First-principles data

CuAl3 (P-3m1) was studied in HSE, where its density of electronic states g(E) within roughly 0.4 eV on either side of the Fermi level equals 0.281 states/eV per atom.

Within GGA-PBEsol, In substituting for Si in Ta2Si (I4/mcm) (12.5% In) is found to have a density of electronic states g(E) within roughly 0.4 eV on either side of the Fermi level of 0.603 states/eV per atom.

Zr2V3Ir (P6_3/mmc) was studied in GGA-PBEsol, where its density of electronic states g(E) within roughly 0.4 eV on either side of the Fermi level equals 1.057 states/eV per atom, its Hill-averaged shear modulus G_H equals 61.29 GPa, its polycrystalline Young's modulus (Hill) equals 165.9 GPa, its single-crystal elastic constant C11 equals 262.9 GPa, its single-crystal elastic constant C12 equals 127.8 GPa and its single-crystal elastic constant C13 equals 163.4 GPa.

A neutral lanthanum vacancy defect (VLa) in LaPt2Al3 (P6/mmm) (36-atom supercell) was studied in HSE12, where its density of electronic states g(E) within roughly 0.4 eV on either side of the Fermi level equals 0.376 states/eV per atom.

Within optPBE-vdW, LaFe3Ge2 (P63/mmc) is found to have a density of electronic states g(E) within roughly 0.4 eV on either side of the Fermi level of 0.827 states/eV per atom, a degree of spin polarisation around E_F of -21.09 % and a highest spin magnetic moment among all atomic sites of 2.406 μ_B.

Pt3TeS3Se2 (P3m1) was studied in HSEsol, where its density of electronic states g(E) within roughly 0.4 eV on either side of the Fermi level equals 0.116 states/eV per atom.

MgZrCo4 (F-43m) was studied in GGA-PBEsol, where its density of electronic states g(E) within roughly 0.4 eV on either side of the Fermi level equals 1.212 states/eV per atom, its degree of spin polarisation around E_F equals -42.67 % and its highest spin magnetic moment among all atomic sites equals 0.888 μ_B.

A neutral scandium self-interstitial (Sc_i) in ScFeSi (P4/nmm) (24-atom supercell) was studied in TPSS, where its density of electronic states g(E) within roughly 0.4 eV on either side of the Fermi level equals 0.723 states/eV per atom.

Pb substituting for Ni in LaNiO3 (R-3c) (1 in 8) was studied in r2SCAN+rVV10, where its density of electronic states g(E) within roughly 0.4 eV on either side of the Fermi level equals 0.245 states/eV per atom.

Within r2SCAN+rVV10, indium on the aluminum site (InAl) in YSc2Al (P4mm) (site fraction 1/8) is found to have a density of electronic states g(E) within roughly 0.4 eV on either side of the Fermi level of 1.126 states/eV per atom.

Within rev-vdW-DF2, niobium on the tantalum site (NbTa) in Ti2TaSi6 (C222) (site fraction 1/4) is found to have a density of electronic states g(E) within roughly 0.4 eV on either side of the Fermi level of 0.320 states/eV per atom.

Cd substituting for Ca in Ca4GeP (P4/mmm) (1 in 16) was studied in HSE, where its density of electronic states g(E) within roughly 0.4 eV on either side of the Fermi level equals 0.362 states/eV per atom.